Task: estimate the DFT (PBE) result for Co1 Fe2 Pd5 (P4/mmm).
Answer: net magnetization 1.22 μ_B/atom

Task: estimate the WC result for Co2 Ni1 Pt1 (C2/m).
Answer: net magnetization 1.09 μ_B/atom

Q: What does LDA (VWN) give for tetragonal perovskite monostrontium ruthenate (I4/mcm)?
A: The net magnetization is 0.24 μ_B/atom.
In experiments on SrRuO3 (Pnma), the saturation moment per atom is 0.32 μB.

Task: estimate the WC result for Fe1 Ge2 Ni1 (Pmc2₁) (biaxial ε∥ = -2.25%, (001) plane).
Answer: net magnetization 0.25 μ_B/atom

Task: estimate the r2SCAN meta-GGA result for Mn2 Ni3 Pt3 (P4mm).
Answer: net magnetization 1.34 μ_B/atom

Q: What does RPBE give for C2 Co3 Li2 Ni3 (P4̄m2) (lattice fixed to that of Mg₂Co₃Ni₃C₂)?
A: The net magnetization is 0.16 μ_B/atom.

Task: estimate the vdW-DF-cx result for B4 Co1 Fe7 (Cmm2).
Answer: net magnetization 1.02 μ_B/atom

Q: What does r2SCAN+rVV10 give for AgCrS₂ (silver chromium disulfide) (R3m)?
A: The net magnetization is 0.75 μ_B/atom.

Task: estimate the TPSS result for ilmenite-type manganese metastannate.
Answer: net magnetization 0.00 μ_B/atom

Q: What does r2SCANh give for CuMnO2 (P-1) (at 1.5 GPa)?
A: The net magnetization is 0.00 μ_B/atom.

Q: What does DFT (PBEsol) give for Cr1 N3 Nb1 Ti1 (P3m1)?
A: The net magnetization is 0.37 μ_B/atom.

Q: What does PBE+D3(BJ) give for Nb3 Se8 V1 (P3m1) ([0001]–[11̄00] shear strain: +2.25%)?
A: The net magnetization is 0.09 μ_B/atom.